Simulation summary

PBEsol (partly with r2SCAN force constants) + T-matrix and Boltzmann transport gives a Cu interstitial (Cuᵢ) in baddeleyite-type HfO₂ (defect charge +1, conc. 1E20 cm-3, w/o free-carrier scattering, directional avg.) (remark: the same calculation in r2SCAN missed its lab check on dopants that give free carriers; the defect's scattering is probably a little low; the host's anharmonic force constants fit less well than usual) a phonon thermal conductivity at 300 K with mean free paths limited to 20 nm by boundary scattering of 4.87 W/(m K), a phonon thermal conductivity at 300 K with mean free paths limited to 100 nm by boundary scattering of 7.41 W/(m K) and a phonon thermal conductivity at 300 K with mean free paths limited to 1000 nm by boundary scattering of 10.2 W/(m K). r2SCAN + T-matrix and Boltzmann transport predicts that a Gd dopant on an In site (Gd_In) in ZnInGaO₄ (No. 160) (ordered approximant, 1×10²⁶ neutral defects/m³) (remark: this method missed its lab check; the real, disordered material conducts heat much less well) has a κ_lat perpendicular to c at 300 K of 24.5 W/(m K) and a c-axis lattice thermal conductivity κ_L at 300 K of 16.2 W/(m K). PBEsol (partly with r2SCAN force constants) + T-matrix and Boltzmann transport gives interstitial N in wurtzite ZnO (P63mc) (charge +1, 2 unpaired electrons, no free-carrier scattering, 1e20 defects/cm³) (remark: the same calculation in r2SCAN missed its lab check on dopants that give free carriers; the defect's scattering is probably a little low; leaves out scattering by the defect's spin or reorientation; from a small supercell, whose images affect the defect strongly) a κ_lat perpendicular to c at 300 K of 34.8 W/(m K) and a c-axis lattice thermal conductivity κ_L at 300 K of 36.7 W/(m K). r2SCAN + T-matrix and Boltzmann transport gives a Si dopant on a Zr site (Si_Zr) in monoclinic ZrO₂ (No. 14) (isotropic average, charge-neutral defect, Si displaced from the lattice site after relaxation) (remark: this method missed its lab check; the host's anharmonic force constants fit less well than usual) a phononic thermal conductivity at 300 K with 1 × 10¹⁷ defects per cubic centimeter of 10.8 W/(m K), a phononic thermal conductivity at 300 K with 1 × 10¹⁸ defects per cubic centimeter of 10.7 W/(m K), a lattice thermal conductivity κ_l (300 K, 1e19 defects/cm³) of 10.5 W/(m K), a lattice thermal conductivity at 300 K for a defect concentration of 1 × 10²⁰ cm⁻³ of 8.58 W/(m K) and a phononic thermal conductivity at 300 K with 1 × 10²¹ defects per cubic centimetre of 4.61 W/(m K). HSE06 (partly with r2SCAN force constants) + T-matrix and Boltzmann transport gives a Co dopant on a C site (Co_C) in 3C-SiC (charge state +2, 1 unpaired electron, off-center Co, resembling a vacancy-interstitial pair, phonon-carrier scattering neglected) (remark: the same calculation in r2SCAN missed its lab check on dopants that give free carriers; the defect's scattering is probably a little low; leaves out scattering by the defect's spin or reorientation; may not be converged in the phonon mesh; from a small supercell, whose images affect the defect strongly; rough, as a distortion around the defect is nearly unstable) a phononic thermal conductivity at 300 K with 1 × 10¹⁷ defects per cubic centimeter of 536 W/(m K), a phononic thermal conductivity at 300 K with 1 × 10¹⁸ defects per cubic centimeter of 502 W/(m K), a lattice thermal conductivity κ_l (300 K, 1e19 defects/cm³) of 354 W/(m K) and a lattice thermal conductivity at 300 K for a defect concentration of 1 × 10²⁰ cm⁻³ of 143 W/(m K). PBEsol (partly with r2SCAN force constants) + T-matrix and Boltzmann transport gives Sb on Se's site in zinc-blende ZnSe (F-43m) (charge -1, no free-carrier scattering) (remark: the same calculation in r2SCAN missed its lab check on dopants that give free carriers; the defect's scattering is probably a little low; the change in the bonds probably reaches beyond the atoms calculated) a phononic thermal conductivity at 300 K with 1 × 10¹⁷ defects per cubic centimeter of 18.2 W/(m K), a phononic thermal conductivity at 300 K with 1 × 10¹⁸ defects per cubic centimeter of 18.1 W/(m K), a lattice thermal conductivity κ_l (300 K, 1e19 defects/cm³) of 17.8 W/(m K), a lattice thermal conductivity at 300 K for a defect concentration of 1 × 10²⁰ cm⁻³ of 15.6 W/(m K) and a phononic thermal conductivity at 300 K with 1 × 10²¹ defects per cubic centimetre of 9.66 W/(m K). HSE06 (partly with r2SCAN force constants) + T-matrix and Boltzmann transport gives a Cu dopant on a Ga site (Cu_Ga) in GaN (charge q = 0, 2S = 2, n_def = 1×10²⁰ cm⁻³, direction-averaged) (remark: the same calculation in r2SCAN missed its lab check; leaves out scattering by the defect's spin or reorientation; rough, as its electronic state depends on the k-points) a phonon thermal conductivity at 300 K with mean free paths limited to 20 nm by boundary scattering of 17.1 W/(m K), a phonon thermal conductivity at 300 K with mean free paths limited to 100 nm by boundary scattering of 36.2 W/(m K) and a phonon thermal conductivity at 300 K with mean free paths limited to 1000 nm by boundary scattering of 63.1 W/(m K). HSE06 (partly with r2SCAN force constants) + T-matrix and Boltzmann transport predicts that a S dopant on an O site (S_O) in beta-Ga₂O₃ (3-coordinated O site (2 octahedral Ga neighbours), q = +2, off-center S, phonon–free-carrier scattering excluded, N_defect = 1×10²⁰ cm⁻³, averaged over directions) (remark: the same calculation in r2SCAN missed its lab check on dopants that give free carriers) has a lattice thermal conductivity κ_L at 300 K in the mass-only approximation for defect scattering of 16.1 W/(m K).